ThInCa₂Te₄ (space group I4/mmm) was studied in r2SCAN+rVV10, where its shear modulus μ equals 23 GPa and its E equals 60 GPa. Sc3Hf2Pt2Cu3Sn5 (space group C2) was studied in HSE06, where its calculated band gap equals 0.18 eV.